According to r2SCAN+rVV10, rock-salt CaTe [Fm-3m] has a phonon thermal conductivity κ_ph in the direction where it is highest, from the Boltzmann equation with r2SCAN at 300 K of 11.62 W m⁻¹ K⁻¹.

According to r2SCAN+rVV10, CeOBr2 [P63/mmc] has a phonon thermal conductivity κ_ph in the direction where it is highest, from the Boltzmann equation with r2SCAN at 300 K of 4.56 W m⁻¹ K⁻¹.

According to DFT-r2SCAN, rhombohedral SrIn2N2 [No. 166] has a phonon thermal conductivity κ_ph in the direction where it is highest, from the Boltzmann equation with r2SCAN at 300 K of 16.74 W m⁻¹ K⁻¹.

According to DFT-r2SCAN, monoclinic Cu2ZrSe2S [No. 12] has a phonon thermal conductivity κ_ph in the direction where it is highest, from the Boltzmann equation with r2SCAN at 300 K of 2.12 W m⁻¹ K⁻¹.

According to r2SCAN+rVV10, tetragonal MgBeTe2 [No. 122] has a phonon thermal conductivity κ_ph in the direction where it is highest, from the Boltzmann equation with r2SCAN at 300 K of 15.97 W m⁻¹ K⁻¹.

At the DFT-r2SCAN level, chalcopyrite-type zinc germanium phosphide shows a phonon thermal conductivity κ_ph in the direction where it is highest, from the Boltzmann equation with r2SCAN at 300 K of 41.57 W m⁻¹ K⁻¹.

According to DFT-r2SCAN, tetragonal CuGa3As2Te2 [No. 115] has a phonon thermal conductivity κ_ph in the direction where it is highest, from the Boltzmann equation with r2SCAN at 300 K of 15.29 W m⁻¹ K⁻¹.

At the r2SCAN+rVV10 level, trigonal BaCa2P2 [No. 164] shows a phonon thermal conductivity κ_ph in the direction where it is highest, from the Boltzmann equation with r2SCAN at 300 K of 4.55 W m⁻¹ K⁻¹.

According to DFT-r2SCAN, orthorhombic SrLu2S4 [No. 62] has a phonon thermal conductivity κ_ph in the direction where it is highest, from the Boltzmann equation with r2SCAN at 300 K of 4.50 W m⁻¹ K⁻¹.

According to DFT-r2SCAN, Pr3GaSe2 [C2/m] (temperature: 300) (remark: without scattering by electrons; metallic, and in good metals electrons carry most of the heat; the lattice part leaves out scattering by electrons, so may be too high) has a phonon thermal conductivity κ_ph in the direction where it is highest, from the Boltzmann equation with r2SCAN at 300 K of 10.92 W m⁻¹ K⁻¹, an isotopically pure average lattice thermal conductivity at 300 K (r2SCAN, BTE) of 10.06 W m⁻¹ K⁻¹, a lattice thermal conductivity κ_a at 300 K from r2SCAN BTE calculations of 10.75 W m⁻¹ K⁻¹, a κ_L along b at 300 K (r2SCAN, phonon BTE) of 9.05 W m⁻¹ K⁻¹ and a c-axis lattice thermal conductivity at 300 K from the Boltzmann transport equation with r2SCAN of 10.44 W m⁻¹ K⁻¹.

At the DFT-r2SCAN level, CuTaO3 [R-3c] (temperature: 300) shows a phonon thermal conductivity κ_ph in the direction where it is highest, from the Boltzmann equation with r2SCAN at 300 K of 4.86 W m⁻¹ K⁻¹, an isotopically pure average lattice thermal conductivity at 300 K (r2SCAN, BTE) of 4.53 W m⁻¹ K⁻¹, a four-phonon scattering fraction for heat-carrying modes at 300 K from the Boltzmann transport equation with r2SCAN of 19.9 %, a Λ at κ_cum/κ_L = 0.5 (r2SCAN phonon BTE, 300 K) of 6.7 nm, a lattice thermal conductivity κ_a at 300 K from r2SCAN BTE calculations of 4.35 W m⁻¹ K⁻¹ and a κ_L along b at 300 K (r2SCAN, phonon BTE) of 4.35 W m⁻¹ K⁻¹.

At the DFT-r2SCAN level, zircon scandium vanadate shows a phonon thermal conductivity κ_ph in the direction where it is highest, from the Boltzmann equation with r2SCAN at 300 K of 3.96 W m⁻¹ K⁻¹.

At the DFT-r2SCAN level, monoclinic Sr2TmTaO6 [No. 14] shows a phonon thermal conductivity κ_ph in the direction where it is highest, from the Boltzmann equation with r2SCAN at 300 K of 3.56 W m⁻¹ K⁻¹.

At the r2SCAN+rVV10 level, trigonal SrMg5Sb4 [No. 164] shows a phonon thermal conductivity κ_ph in the direction where it is highest, from the Boltzmann equation with r2SCAN at 300 K of 1.63 W m⁻¹ K⁻¹.

According to DFT-r2SCAN, hexagonal CsInO2 [No. 194] has a phonon thermal conductivity κ_ph in the direction where it is highest, from the Boltzmann equation with r2SCAN at 300 K of 7.27 W m⁻¹ K⁻¹.

At the DFT-r2SCAN level, monoclinic Sr3In2P4 [No. 15] shows a phonon thermal conductivity κ_ph in the direction where it is highest, from the Boltzmann equation with r2SCAN at 300 K of 1.34 W m⁻¹ K⁻¹.

According to DFT-r2SCAN, Na2ZnS2 [Ibam] has a phonon thermal conductivity κ_ph in the direction where it is highest, from the Boltzmann equation with r2SCAN at 300 K of 1.75 W m⁻¹ K⁻¹.

According to r2SCAN+rVV10, tetragonal ordered Mg0.2Cd0.8Se [No. 82] has a phonon thermal conductivity κ_ph in the direction where it is highest, from the Boltzmann equation with r2SCAN at 300 K of 4.50 W m⁻¹ K⁻¹ and a κ_L enhancement of the isotopically pure crystal over natural abundance at 300 K in r2SCAN with van der Waals interactions of 1.13 %.

At the DFT-r2SCAN level, tetragonal ordered Hg0.25Zn0.75Te [No. 121] (temperature: 300) shows a phonon thermal conductivity κ_ph in the direction where it is highest, from the Boltzmann equation with r2SCAN at 300 K of 2.95 W m⁻¹ K⁻¹, an isotopically pure average lattice thermal conductivity at 300 K (r2SCAN, BTE) of 2.88 W m⁻¹ K⁻¹, a four-phonon scattering fraction for heat-carrying modes at 300 K from the Boltzmann transport equation with r2SCAN of 21.6 %, a Λ at κ_cum/κ_L = 0.5 (r2SCAN phonon BTE, 300 K) of 73.8 nm, a lattice thermal conductivity κ_a at 300 K from r2SCAN BTE calculations of 2.95 W m⁻¹ K⁻¹ and a κ_L along b at 300 K (r2SCAN, phonon BTE) of 2.95 W m⁻¹ K⁻¹.

At the DFT-r2SCAN level, cubic Na3OI [No. 221] shows a phonon thermal conductivity κ_ph in the direction where it is highest, from the Boltzmann equation with r2SCAN at 300 K of 2.33 W m⁻¹ K⁻¹.

At the DFT-r2SCAN level, ZnBeO2 [Pna21] shows a phonon thermal conductivity κ_ph in the direction where it is highest, from the Boltzmann equation with r2SCAN at 300 K of 24.92 W m⁻¹ K⁻¹.

At the r2SCAN+rVV10 level, LiGaSe2 [I-42d] shows a phonon thermal conductivity κ_ph in the direction where it is highest, from the Boltzmann equation with r2SCAN at 300 K of 13.15 W m⁻¹ K⁻¹.

According to DFT-r2SCAN, tetragonal AgCd2InSe4 [No. 121] has a phonon thermal conductivity κ_ph in the direction where it is highest, from the Boltzmann equation with r2SCAN at 300 K of 2.04 W m⁻¹ K⁻¹.

At the DFT-r2SCAN level, MgAl2SiN4 [Pmn21] (temperature: 300) shows a phonon thermal conductivity κ_ph in the direction where it is highest, from the Boltzmann equation with r2SCAN at 300 K of 105.28 W m⁻¹ K⁻¹, an isotopically pure average lattice thermal conductivity at 300 K (r2SCAN, BTE) of 105.96 W m⁻¹ K⁻¹, a four-phonon scattering fraction for heat-carrying modes at 300 K from the Boltzmann transport equation with r2SCAN of 1.9 %, a Λ at κ_cum/κ_L = 0.5 (r2SCAN phonon BTE, 300 K) of 248.1 nm, a lattice thermal conductivity κ_a at 300 K from r2SCAN BTE calculations of 101.63 W m⁻¹ K⁻¹ and a κ_L along b at 300 K (r2SCAN, phonon BTE) of 97.24 W m⁻¹ K⁻¹.